Simulation summary

With DFT (PBEsol), we obtain for Sc2Ru2Al (Immm) (+1.6% biaxial strain in the (001) plane) a min. optical phonon freq. at Γ (imag. as negative) of 110.0 cm^-1.